Simulation summary

| crystal | case | method | remark | charge-state transition level (3+/2+) referenced to the VBM [eV] | charge-state transition level (3+/2+) under the CBM [eV] |
|---|---|---|---|---|---|
| wurtzite gallium nitride | N on the Ga site (N_Ga), total spin moment of 1 μB in the +3 charge state and 0 μB in the +2 charge state | HISS | this method missed its lab check | 0.74 | 3.32 |